{"compound": "Gd2CoGa4Al4", "space_group": "P4/mmm", "system": "+3.6% shear strain between [110] and [001]", "method": "MACE-MPA-0 (machine-learned potential)", "E_strain [meV per atom]": 4.475, "stress in shear [GPa]": 2.177}
{"compound": "W2GaCuO8", "space_group": "C2/c", "system": "(100)-plane biaxial strain: +2%", "method": "r2SCAN", "E_strain [meV per atom]": 7.096, "mean biaxial stress (tension positive) [GPa]": 5.455}
{"compound": "AlCl3", "space_group": "C2/m", "system": "uniaxial strain ∥ [010]: +0.5%", "method": "PET-OMAD-S+D3(BJ) (machine-learned potential)", "E_strain [meV per atom]": 0.107, "σ_uniaxial (tensile > 0) [GPa]": 0.335}
{"compound": "GaInSb2", "space_group": "P3m1", "system": "uniaxial strain ∥ [1-100]: -1.5%", "method": "PBE", "E_strain [meV per atom]": 1.375, "σ_uniaxial (tensile > 0) [GPa]": -0.852}
{"compound": "HgCuSBr", "space_group": "Pmma", "system": "(100) plane strained biaxially by +3%, remaining dimensions unchanged", "method": "LDA", "E_strain [meV per atom]": 14.70, "mean biaxial stress (tension positive) [GPa]": 3.304}
{"compound": "InSbTe3", "system": "sheet, -1.5% biaxial strain in its plane", "method": "PBE", "E_strain [meV per atom]": 3.842, "average in-plane stress σ2D (+ tensile, − compressive) [N/m]": -1.162}
{"compound": "NiPt7Ge4Si4", "space_group": "Pm", "system": "(001)-plane biaxial strain: +1%", "method": "SevenNet-l3i5 (machine-learned potential)", "E_strain [meV per atom]": 1.130, "mean biaxial stress (tension positive) [GPa]": 1.139}
{"compound": "WTiO4", "space_group": "Cmmm", "system": "+1.6% uniaxial strain along [010]", "method": "CHGNet 0.3.0 (machine-learned potential)", "remark": "doubtful: it relaxed to a cell whose proportions differ from the given one's by over 8%", "E_strain [meV per atom]": 1.827, "σ_uniaxial (tensile > 0) [GPa]": 2.975}
{"compound": "Ga3InO6", "space_group": "R3", "system": "uniaxial strain ∥ [0001]: -0.75%", "method": "GFN1-xTB (tight binding)", "E_strain [meV per atom]": 0.294, "σ_uniaxial (tensile > 0) [GPa]": -1.120}
{"compound": "Ta2NbN3", "space_group": "Cm", "system": "+1% biaxial strain in the (001) plane", "method": "PBEsol", "E_strain [meV per atom]": 4.694, "mean biaxial stress (tension positive) [GPa]": 7.186}
{"compound": "WNbS4", "system": "sheet, uniaxially strained in-plane by +2%, normal to a shortest lattice vector", "method": "PET-OMAD-S (machine-learned potential)", "E_strain [meV per atom]": 3.454, "uniaxial membrane stress (negative in compression) [N/m]": 1.830}
{"compound": "TiHfSrBaO6", "space_group": "Cm", "system": "uniaxial strain ∥ [001]: +1%", "method": "PBE", "remark": "doubtful: the reference from which the result counts may be unsound", "E_strain [meV per atom]": 0.546}
{"compound": "WMoS4", "space_group": "R3m", "system": "+0.75% biaxial strain in the (0001) plane", "method": "PET-OMat-S+D3(BJ) (machine-learned potential)", "E_strain [meV per atom]": 1.536, "mean biaxial stress (tension positive) [GPa]": 1.897}
{"compound": "YLa5O9", "space_group": "P3m1", "system": "(0001)-plane biaxial strain: +1.2%", "method": "MACE-MPA-0+D3(BJ) (machine-learned potential)", "E_strain [meV per atom]": 2.832, "mean biaxial stress (tension positive) [GPa]": 2.390}
{"compound": "TiZrSi2", "space_group": "Pmn21", "system": "uniaxial strain ∥ [010]: -1.5%", "method": "r2SCAN", "E_strain [meV per atom]": 2.223, "σ_uniaxial (tensile > 0) [GPa]": -2.839}
{"compound": "GaAuMn6C2", "space_group": "P4/mmm", "system": "(100)-plane biaxial strain: -0.5%", "method": "optB88-vdW", "remark": "doubtful: it includes the strain energy of another functional's geometry", "E_strain [meV per atom]": 0.627}